{"formula": "Ba2CeAg2S5", "sg": "C2/m", "xc": "PET-OMat corrected by r2SCAN+rVV10, by classical dynamics", "remark": "an upper limit", "log Dtr (or upper bound) for Ag in the ideal lattice at T = 600 K [log₁₀ of cm²/s]": -8.33, "log₁₀ σ_Ag (ionic, 600 K, perfect crystal, MD with DFT-corrected potential, value or upper limit) [S/cm]": -3.95}